First-principles data

## KCN (Pmmn), +4.5% shear strain between [001] and [100]
SCAN0 results
theoretical direct gap E_g,dir: 8.154 eV